Calculated properties

Q: What does PBEsol on HSE06 geometries give for the complex formed by C on the O site and N on the O site in alpha-Al2O3 (R-3c) (charge +1, spin 1, about C1 symmetry, nucleus: C with 1 N at 1.37 Å and 3 Al at 2.02 to 2.14 Å, part of the defect and with the most spin) (remark: the ground state is unsure)?
A: The ¹³C isotropic hyperfine parameter a_iso is 22.0 MHz, the anisotropic ¹³C HFC A_aniso (A∥ = A_iso + 2A_aniso) is -25.1 MHz and the ∫(ρ↑ − ρ↓) dV over the atom's Voronoi cell is 0.969 electrons.

Task: estimate the DD-PBE0 on HSE06 geometries result for the complex formed by Al on the Si site and C on the Si site in low quartz (SiO2) (charge +1, spin 1, about C1 symmetry, nucleus: C with 3 O at 1.25 to 1.29 Å, part of the defect, 2.52 Å from the atom with the most spin).
Answer: ¹³C isotropic hyperfine parameter a_iso -0.14 MHz, anisotropic ¹³C HFC A_aniso (A∥ = A_iso + 2A_aniso) 0.47 MHz and ∫(ρ↑ − ρ↓) dV over the atom's Voronoi cell -0.002 electrons

Q: What does r2SCAN on HSE06 geometries give for interstitial Ti in 4H-SiC (P63mc) (4H polytype, charge 0, spin 1, about Cs symmetry, nucleus: C with 4 Si at 1.88 to 1.89 Å, 4.99 Å from the atom with the most spin, mean of 2 alike) (remark: the ground state is unsure; in a test radical the isotropic part was over 25% off the all-electron value)?
A: The ¹³C isotropic hyperfine parameter a_iso is 8.21 MHz and the anisotropic ¹³C HFC A_aniso (A∥ = A_iso + 2A_aniso) is 0.35 MHz.

Task: estimate the HSE06 result for substitutional Cl in cubic diamond (C) (charge -2, spin 1/2, about Cs symmetry, nucleus: C with 4 C at 1.53 to 1.55 Å, 2.35 Å from the atom with the most spin).
Answer: ¹³C isotropic hyperfine parameter a_iso 16.4 MHz, anisotropic ¹³C HFC A_aniso (A∥ = A_iso + 2A_aniso) 1.23 MHz, ∫(ρ↑ − ρ↓) dV over the atom's Voronoi cell 0.015 electrons, atomic s spin population ρ_s (PAW sphere) 0.002 electrons and net p-electron spin within the atom's projector augmented-wave sphere 0.004 electrons

Q: What does r2SCAN on HSE06 geometries give for interstitial C in zinc-blende SiGe (F-43m) (an ordered alloy, charge -1, spin 1/2, about Cs symmetry, nucleus: C with 2 Si at 1.78 Å and 1 Ge at 1.88 Å, part of the defect, 1.88 Å from the atom with the most spin) (remark: rough, as it's sensitive to the k-mesh; in a test radical the isotropic part was over 25% off the all-electron value)?
A: The ¹³C isotropic hyperfine parameter a_iso is 7.90 MHz and the anisotropic ¹³C HFC A_aniso (A∥ = A_iso + 2A_aniso) is 2.36 MHz.

Task: estimate the DD-PBE0 on HSE06 geometries result for the complex formed by C on the N site and a N vacancy defect in w-AlN (charge +1, spin 1/2, about Cs symmetry, nucleus: C with 4 Al at 1.85 to 1.99 Å, part of the defect, 4.44 Å from the atom with the most spin).
Answer: ¹³C isotropic hyperfine parameter a_iso 19.0 MHz, anisotropic ¹³C HFC A_aniso (A∥ = A_iso + 2A_aniso) 11.4 MHz and ∫(ρ↑ − ρ↓) dV over the atom's Voronoi cell 0.117 electrons

Task: estimate the PBEsol on HSE06 geometries result for C on the O site in wurtzite ZnO (P63mc) (charge +1, spin 3/2, about C3v symmetry, nucleus: C with 4 Zn at 2.14 to 2.17 Å, part of the defect and with the most spin) (remark: this charge is never the stable one).
Answer: ¹³C isotropic hyperfine parameter a_iso 37.8 MHz, anisotropic ¹³C HFC A_aniso (A∥ = A_iso + 2A_aniso) 0.53 MHz and ∫(ρ↑ − ρ↓) dV over the atom's Voronoi cell 1.711 electrons

Q: What does HSE06 give for C on the O site in m-HfO2 (charge -1, spin 1/2, on the O site with 4 Hf at a mean 2.20 Å, about C1 symmetry, nucleus: C with 4 Hf at 2.15 to 2.27 Å, part of the defect and with the most spin) (remark: this charge is never the stable one)?
A: The ¹³C isotropic hyperfine parameter a_iso is 22.6 MHz, the anisotropic ¹³C HFC A_aniso (A∥ = A_iso + 2A_aniso) is 58.5 MHz, the ∫(ρ↑ − ρ↓) dV over the atom's Voronoi cell is 0.695 electrons, the atomic s spin population ρ_s (PAW sphere) is 0.015 electrons and the net p-electron spin within the atom's projector augmented-wave sphere is 0.338 electrons.